We ran r²SCAN+rVV10 on the Ir(110)/ZrO2(100)/Ir(110) heterostructure in short circuit with ZrO2 in the P42/nmc phase (single-domain abrupt model, 8 cation planes, clamped to the polar phase's lattice, pseudocubic indices, fourfold axis in-plane along the polar phase's long axis, fcc Ir strained to the film) (remark: not checked against measurements) and found that its min. principal electrode strain for lattice matching to the film (tensile > 0) is -3.1 % and its first principal strain ε_1 of the electrode lattice-matched to the film (tension positive) is -1.4 %.
When a shorted capacitor of wurtzite AlN (0001) between Ni(001) electrodes (8 cation planes thick, fcc Ni strained to fit the film, abrupt single-domain model) is calculated with r²SCAN+rVV10 (remark: not checked against measurements), the min. principal electrode strain for lattice matching to the film (tensile > 0) is -5.8 % and the first principal strain ε_1 of the electrode lattice-matched to the film (tension positive) is -2.1 %.